Calculated properties

VTaP₂ (P-3m1), in the unit cell of VWP₂ by HSE -> calculated band gap 0.00 eV
Mg2ZnO3 (P-3m1) by GGA-PBEsol -> average high-frequency dielectric constant 3.797, zero-frequency electronic refractive index (directional average) 1.948, ne − no -0.021
RhSn₂ (I4/mcm), +3% (110) biaxial strain, out-of-plane dimension fixed by HSE -> density of states within about 0.2 eV of the Fermi energy 0.329 states/eV per atom, strain energy per atom 29.10 meV atom⁻¹, average in-plane stress (tensile positive) 7.357 GPa
Zr₄Mo₄Al₃Ga (Amm2), (001) in-plane biaxial strain of -2.4% by r²SCAN (remark: doubtful) -> strain energy per atom 19.91 meV atom⁻¹
Sc₄PAsBi₂ (P2/m), at a pressure of 1 GPa by GGA-PBEsol -> density of states within about 0.2 eV of the Fermi energy 0.385 states/eV per atom
Al₃Sb₂As (Cm) by r²SCAN -> mean bond length between the Sb site and its 4 nearest neighbours 2.647 Å
tetragonal platinum(II) sulfide, shear strain of +2.25% between the [110] and [001] directions by HSE -> calculated Eg^dir 1.761 eV; vs measured: unstrained PtS (P42/mmc): optical gap 0.8 eV (298 K)
Ni₂ZnGe (P4/mmm) by r²SCAN -> ΔEf -0.19 eV/atom
chalcopyrite zinc tin nitride by r²SCAN (remark: without LO-TO splitting) -> top zone-centre optical mode 661 cm^-1
PtRh₃ (Pmm2) by r²SCAN -> volume per atom 14.2 Å3/atom
ordered Mg₀.₇₅Cd₀.₂₅O (Pmmm), ε_[100] = -0.75%, uniaxial by vdW-DF3-opt1 -> strain energy per atom 0.499 meV atom⁻¹, uniaxial stress (tension positive) -1.895 GPa
ScRh₃C (Pm-3m) by r²SCAN -> cell parameter a 4.074 Å, density 8.978 g/cm^3, average nearest-neighbor distance ⟨dNN⟩ 2.206 Å; vs measured: a = 4.017 Å (filled Cu3Au type, slightly carbon-deficient ScRh3C1-x, in equilibrium with Rh and C)
TiTaS3Se (P3m1) by r2SCAN+rVV10 -> lowest zone-centre optic mode frequency (negative when imaginary) 29.08 cm^-1
InGa₅AlSb₇ (R3m) by PET-OMat-S+D3(BJ) (machine-learned potential) -> volume per atom 29.7 Å3/atom
LaYCu₂Ga₆ (Amm2) by r²SCAN (remark: without LO-TO splitting) -> top zone-centre optical mode 256 cm^-1
awaruite (Ni₃Fe), (001) in-plane biaxial strain of +1.2% by optB88-vdW -> density of states within about 0.2 eV of the Fermi energy 0.818 states/eV per atom, mean magnitude of the group velocity on the Fermi surface 2.672 10⁵ m/s, electron spin polarization in an energy window around EF -62.79 %, maximum local spin moment 2.845 Bohr magnetons, strain energy per atom 2.519 meV atom⁻¹, average in-plane stress (tensile positive) 2.829 GPa; vs measured: unstrained Fe0.25Ni0.75 (Pm-3m): ordered moment 3.1 μB (single crystal, for Fe, 300 K, atomically ordered, neutron scattering)